Simulation summary

Crystal	Space group	Theory	abs(m_spin) on Fe (SOC) [μB]	abs(m_spin) on Pt (SOC) [μB]	Total spin moment M_spin with spin–orbit coupling (SOC) [μB per formula unit]
rhombohedral PtFe₃	R3̄m, #166	DFT (r2SCAN)	3.02	0.47	9.14